compound & system & method & Sc-O distance (bond to the leaving group) [Å] \\
\hline
the first intermediate in the aqueous cleavage of the Sc-O bond of Sc(OH)2(H2O)-OSi(OH)3 (a cluster model of a silicate of Sc) by H3PO4 & 3 further explicit waters, etchant at 1 mol/L, a path on which the metal first binds the new group; at this point: with the bond whole and a new group other than water on the metal & B3LYP-D4/C-PCM & 1.949 \\